rhombohedral Br6CaK4 (R-3c) was studied in r2SCAN+rVV10, where its electron mass (in the ab plane) equals 0.40 m_e and its electron mass (along c) equals 0.36 m_e.
Within r2SCAN meta-GGA, La2MnPt6B (R-3m) is found to have a field gradient Vzz (La) of 4.73 ×10²¹ V/m², a field gradient's asymmetry (La) of 0.00, a quadrupole coupling size (La) of 23.6 MHz, a highest NQR line (La) of 5.05 MHz, a field gradient Vzz (Mn) of -9.02 ×10²¹ V/m² and a field gradient's asymmetry (Mn) of 0.00.